Formula, Symmetry, Case, Functional, Remark, Result
SbAsO4, -, 2D slab, r²SCAN, -, ionization energy 7.00 eV
TaMoN2, Pmm2, "O substituting for N (next to 2 Mo and 4 Ta), 25% O", r²SCAN, -, "unit-cell parameter a 2.916 Å; unit-cell edge length b 2.886 Å; unit cell dimension c 5.077 Å; ⟨d_NN⟩ (dopant site, 6-fold coordination) 2.270 Å; per-atom volume change ΔV/V_0 1.938 %"
trigonal SrZnAlSi2(11-20) slab, #156, 6.2 Å thin film, GGA-PBE, -, mean NN distance 2.559 Å; vertical distance between the film's topmost and bottommost nuclei 4.763 Å; minimum distance between any two atoms 2.401 Å
rhombohedral Al5P4As(11-20) slab, #160, 5.8 Å thin film, PET-OMat-S (machine-learned potential), -, surface formation energy 0.88 J/m2
rhombohedral InGaZnO4, #160, "neutral vacancy on the oxygen sublattice (V_O) (next to 1 Ga and 3 In), 28-site supercell", r²SCAN, -, mean outward NN displacement Δr around the defect -0.016 Å; largest displacement of a host atom 0.110 Å
trigonal ZrPtSSe3, #156, "neutral vacancy on the zirconium sublattice (V_Zr), 24-site supercell", LDA, -, density of states within about 0.4 eV of the Fermi energy 0.435 states/eV per atom
tetragonal Ti4CS(1 0 0) slab, #119, 6.7 Å thin film, GGA-PBE, -, E_vac − E_F 3.50 eV
monoclinic Hf2TiMoSi4, #6, -, TPSS, -, density of states within about 0.4 eV of the Fermi energy 0.541 states/eV per atom
NbMo2, P-3m1, "(0001) surface, 5.6 Å film", rVV10, -, E_vac − E_F 4.11 eV
Hf3Zr3N8, R-3m, -, LDA, doubtful: it includes the strain energy of another functional's geometry, enthalpy of mixing ΔH_mix from the Fd-3m end members Hf3N4 and Zr3N4 -8.756 meV per atom
NaAgClBr, R3m, "Pb substituting for Ag, 25% Pb", GGA-PBE, -, "unit-cell parameter a 4.231 Å; unit cell dimension c 21.02 Å; ⟨d_NN⟩ (dopant site, 6-fold coordination) 3.053 Å; per-atom volume change ΔV/V_0 11.37 %"
HfSeTe, P3m1, "Sb substituting for Se, 1 in 9", vdW-DF, doubtful: it includes the strain energy of another functional's geometry, substitution energy 2.44 eV
cubic TiCo, #221, -, optB88-vdW, doubtful, net magnetization 0.29 Bohr magnetons per atom
rhombohedral MgSnAs2, #160, -, SevenNet-l3i5 (machine-learned potential), -, average volume per atom 28.5 Å³ per atom
tetragonal CsLiBr2, #129, "neutral vacancy on the bromine sublattice (V_Br) (6-fold site), 32-site supercell", GGA-PBEsol, -, total spin magnetic moment of the cell 0.996 Bohr magnetons; maximum atom-resolved spin moment 0.026 Bohr magnetons
TaSiC2, P63mc, "In substituting for Si, 1 in 8", PET-OMat-S (machine-learned potential), -, substitution energy 1.90 eV